First-principles data

| crystal | space group | case | method | remark | result | measured |
|---|---|---|---|---|---|---|
| Ba3Pb3Ta4S16 | C2/m | - | PET-OMat-S (machine-learned potential) | - | mean atomic volume 30 Å3/atom | - |
| Bi2Sb2Se3Te3 | #6 | biaxially strained by -1.5% in the (001) plane | PET-MAD-S 1.6+D3(BJ) (machine-learned potential) | - | mean atomic volume 31 Å3/atom | - |
| PbSnGeTe4 | - | 2D sheet, in-plane strain: +1.6%, biaxial | DFT-PBEsol | - | DOS near E_F (about ±0.2 eV) 0.515 states/eV per atom; energy relative to the unstrained structure 2.449 meV per atom; mean in-plane stress (σ_xx + σ_yy)/2 (negative in compression) 1.192 N/m | - |
| Y2Sc4InN7 | #160 | - | DFT (LDA) | doubtful: the gap is so narrow that the bands may be inverted | electron effective mass m* 0.30 m_e | - |
| Mo4S3Se4Te | #6 | under uniaxial strain of +0.5% in the [010] direction | PET-OMAD-S+D3(BJ) (machine-learned potential) | - | mean atomic volume 18 Å3/atom | - |
| Na3SbO4 (sodium orthoantimonate) | #217 | - | DFT-r2SCAN | - | theoretical density 3.982 g/cc; avg. NN distance r_NN 2.102 Å; cell parameter a 5.967 Å; avg. 1NN shell distance (O site) 1.898 Å | - |
| GaAs (gallium arsenide) | - | - | DFT-PBE | - | formation energy -0.3 eV per atom | formation enthalpy = -74.1 kJ/mol (zincblende, 298.15 K) |
| ordered Hf0.5Zr0.5O2 | - | 2D sheet, uniaxial strain ε_yy = +2%, y in-plane and ⊥ shortest lattice vector | HSE06@PBE | - | electron affinity (EA) 2.5 eV | - |
| HfSe2 (hafnium diselenide) | #205 | - | DFT (LDA) | doubtful: it includes the strain energy of another functional's geometry | energy relative to the 1T phase 293.9 meV per atom | - |
| Si2GeC | #115 | +1.6% axial strain along [110] at fixed cross-section | GFN1-xTB (tight binding) | - | DOS near E_F (about ±0.2 eV) 0.095 states/eV per atom; energy relative to the unstrained structure 2.373 meV per atom; uniaxial normal stress (compression negative) 3.002 GPa | - |
| RbNaH2O2 | Pm | +3% biaxial strain in the (001) plane | DFT-r2SCAN | - | energy relative to the unstrained structure 3.790 meV per atom; mean in-plane stress (negative in compression) 1.183 GPa | - |
| LiICl2 | #166 | - | PBEsol+D3(BJ) | - | C44 -68.87 GPa | - |
| Sr3HfMn2O9 | #164 | - | PBE+U | - | cell parameter a 5.609 Å; c 14.00 Å | - |
| ScAsO4 (scandium arsenate) | #82 | - | SevenNet-l3i5 (machine-learned potential) | - | min. optical phonon freq. at Γ (imag. as negative) 53.58 cm-1 | - |
| BiRuO3 | #161 | biaxially strained by +0.5% in the (0001) plane | DFT-PBE | - | DOS near E_F (about ±0.2 eV) 0.693 states/eV per atom; energy relative to the unstrained structure 0.543 meV per atom; mean in-plane stress (negative in compression) 1.577 GPa | - |
| CoPt4Pd3Si8 | Pm | +1.2% uniaxial strain along [100] | DFT-r2SCAN | - | mean atomic volume 15 Å3/atom | - |